{"formula": "a Si vacancy with added H near the interface of amorphous SiO2 on amorphous InGaZnO4", "case": "1.8 Å into the amorphous SiO2 from interface 1", "xc": "HISS", "remark": "one site in one model; a metastable level in HSE06; includes a wider rearrangement of the stack; a broken-symmetry spin state; the same calculation in HSE06 missed its lab check", "(+2/+1) charge transition level above the VBM of amorphous InGaZnO4 [eV]": 0.30}